low-density a-InGaZnO$_4$ (ρ = 5.24 g/cm³), Ga atom (bonded to 4 O; 3.69 Å from the defect) at an O vacancy holding two H (charge +2; as one H on metal and a hydroxyl; the missing O was bonded to 2 Ga and 2 Zn; nearest metals Ga at 1.8 Å, Ga at 1.9 Å, Zn at 2.6 Å, Zn at 3.4 Å and Zn at 3.6 Å)
functional: LAK on r2SCAN geometries
remark: such values missed their lab check; a learned potential made the glass; includes a lasting rearrangement of the glass
NQCC C_Q for Ga-71: -7.3 MHz

amorphous Ga-Zn oxide (Ga:Zn = 2:1), Ga atom (bonded to 4 O at 1.80 to 1.88 Å), defect-free, quenched sample 1
functional: LAK on r2SCAN geometries
remark: such values missed their lab check; a learned potential made the glass
NQCC C_Q for Ga-71: 15.0 MHz

amorphous In-Ga-Zn oxide (In:Ga:Zn = 3:1:2), Ga atom (bonded to 4 O; 3.36 Å from the defect) at an O vacancy (charge 0; the missing O was bonded to 2 In and 1 Ga; nearest metals Ga at 1.5 Å, In at 1.8 Å, In at 2.5 Å, Ga at 3.4 Å and Zn at 3.5 Å)
functional: r²SCAN
remark: such values missed their lab check; a learned potential made the glass
NQCC C_Q for Ga-71: -17.6 MHz
asymmetry η$_Q$ of the quadrupole coupling tensor: 0.55

amorphous In-Ga-O with In:Ga = 3:1, Ga atom (bonded to 4 O; 3.98 Å from the defect) at an O vacancy holding one H (charge -1; as H on metal; the missing O was bonded to 2 In and 1 Ga; nearest metals In at 2.0 Å, In at 2.0 Å, In at 3.4 Å, In at 3.4 Å and In at 3.5 Å)
functional: LAK on r2SCAN geometries
remark: such values missed their lab check; a learned potential made the glass; metals trap two of the electrons, and in HSE06 such forms are almost never as stable as charge +1
NQCC C_Q for Ga-71: 14.8 MHz

amorphous In-Ga-O with In:Ga = 1:2, Ga atom (bonded to 5 O at 1.87 to 2.07 Å), defect-free, quenched sample 1
functional: HSE06 on r2SCAN geometries
remark: such values missed their lab check; a learned potential made the glass
NQCC C_Q for Ga-71: 18.3 MHz

amorphous Ga2O3, Ga atom (bonded to 5 O; 3.48 Å from the defect) at an O vacancy (charge +2; the missing O was bonded to 3 Ga; nearest metals Ga at 2.2 Å, Ga at 2.4 Å, Ga at 2.7 Å, Ga at 3.4 Å and Ga at 3.5 Å)
functional: r²SCAN
remark: such values missed their lab check; a learned potential made the glass
NQCC C_Q for Ga-71: -10.1 MHz
asymmetry η$_Q$ of the quadrupole coupling tensor: 0.81

a-In–Ga–Zn–O with cation ratio In:Ga:Zn = 1:2:1, Ga atom (bonded to 4 O at 1.81 to 1.88 Å), defect-free, quenched sample 4
functional: r2SCAN with semicore states
remark: such values missed their lab check; a learned potential made the glass
NQCC C_Q for Ga-71: 13.3 MHz

amorphous Ga-Zn-O with Ga:Zn = 5:1, Ga atom (bonded to 5 O; 3.78 Å from the defect) at interstitial H (charge -1; as H on metal; nearest metals Ga at 1.5 Å, Ga at 1.8 Å, Ga at 3.0 Å, Ga at 3.1 Å and Ga at 3.2 Å)
functional: LAK on r2SCAN geometries
remark: such values missed their lab check; a learned potential made the glass; usually not the lowest form at this charge
NQCC C_Q for Ga-71: 8.5 MHz

a-In–Ga–Zn–O with cation ratio In:Ga:Zn = 1:3:6, Ga atom (with a share of the trapped electrons; neighbours O at 1.89, 1.92 and 1.97 Å; nearest metal Ga at 2.41 Å; 1.69 Å from the defect) at an O vacancy holding one H (charge -1; as H on metal; the missing O was bonded to 1 In, 2 Ga and 1 Zn; nearest metals Ga at 1.7 Å, Ga at 1.7 Å, Zn at 1.9 Å, In at 2.6 Å and Ga at 3.2 Å)
functional: r²SCAN
remark: such values missed their lab check; a learned potential made the glass; metals trap two of the electrons, and in HSE06 such forms are almost never as stable as charge +1
NQCC C_Q for Ga-71: -20.6 MHz
asymmetry η$_Q$ of the quadrupole coupling tensor: 0.27

amorphous Ga-Zn oxide (Ga:Zn = 1:1), Ga atom (neighbours O at 1.78, 1.84 and 1.85 Å; H at 1.67 Å; nearest metal Ga at 2.76 Å; 1.67 Å from the defect) at an O vacancy holding one H (charge +1; as H on metal; the missing O was bonded to 3 Ga; nearest metals Ga at 1.7 Å, Ga at 2.0 Å, Ga at 2.7 Å, Zn at 3.2 Å and Zn at 3.2 Å)
functional: HSE06 on r2SCAN geometries
remark: such values missed their lab check; a learned potential made the glass
NQCC C_Q for Ga-71: 20.9 MHz
asymmetry η$_Q$ of the quadrupole coupling tensor: 0.89

a-In–Ga–Zn–O with cation ratio In:Ga:Zn = 1:4:1, Ga atom (bonded to 4 O at 1.81 to 1.94 Å), defect-free, quenched sample 1
functional: r²SCAN
remark: such values missed their lab check; a learned potential made the glass
NQCC C_Q for Ga-71: 25.9 MHz
asymmetry η$_Q$ of the quadrupole coupling tensor: 0.41

amorphous In-Ga-O with In:Ga = 1:1, Ga atom (bonded to 5 O; 3.48 Å from the defect) at an O vacancy holding two H (charge 0; as two H on metals; the missing O was bonded to 1 In and 2 Ga; nearest metals Ga at 1.9 Å, Ga at 2.0 Å, In at 2.2 Å, In at 3.2 Å and Ga at 3.2 Å)
functional: LAK on r2SCAN geometries
remark: such values missed their lab check; a learned potential made the glass
NQCC C_Q for Ga-71: -25.2 MHz

a-In–Ga–Zn–O with cation ratio In:Ga:Zn = 3:2:1, Ga atom (bonded to 4 O; 3.92 Å from the defect) at an O vacancy holding one H (charge -1; as H on metal; the missing O was bonded to 3 In and 1 Ga; nearest metals Ga at 2.0 Å, In at 2.3 Å, In at 2.3 Å, In at 2.8 Å and Zn at 3.5 Å)
functional: HSE06 on r2SCAN geometries
remark: such values missed their lab check; a learned potential made the glass; it may ionize in a larger cell; metals trap two of the electrons, and in HSE06 such forms are almost never as stable as charge +1; includes a lasting rearrangement of the glass
NQCC C_Q for Ga-71: 13.7 MHz

a-In–Ga–Zn–O with cation ratio In:Ga:Zn = 1:3:2, Ga atom (with a share of the trapped electrons; neighbours O at 1.83, 1.88 and 1.89 Å; nearest metal In at 2.57 Å; 2.67 Å from the defect) at an O vacancy holding one H (charge -1; as H on metal; the missing O was bonded to 2 Ga and 1 Zn; nearest metals Zn at 1.9 Å, Ga at 2.0 Å, Ga at 2.7 Å, Ga at 3.2 Å and In at 3.4 Å)
functional: r²SCAN
remark: such values missed their lab check; a learned potential made the glass; metals trap two of the electrons, and in HSE06 such forms are almost never as stable as charge +1
NQCC C_Q for Ga-71: -15.0 MHz
asymmetry η$_Q$ of the quadrupole coupling tensor: 0.53

amorphous In-Ga-Zn oxide (In:Ga:Zn = 2:1:1), Ga atom (bonded to 5 O; 2.48 Å from the defect) at an O vacancy (charge 0; the missing O was bonded to 2 Ga and 1 Zn; nearest metals Zn at 1.5 Å, Ga at 1.6 Å, Ga at 2.3 Å, Ga at 2.5 Å and Ga at 3.4 Å)
functional: r²SCAN
remark: such values missed their lab check; a learned potential made the glass
NQCC C_Q for Ga-71: -10.1 MHz
asymmetry η$_Q$ of the quadrupole coupling tensor: 0.84

a-In–Ga–Zn–O with cation ratio In:Ga:Zn = 4:1:1, Ga atom (bonded to 5 O at 1.85 to 2.30 Å), defect-free, quenched sample 1
functional: LAK on r2SCAN geometries
remark: such values missed their lab check; a learned potential made the glass; the sign means little, as η is near 1
NQCC C_Q for Ga-71: -18.0 MHz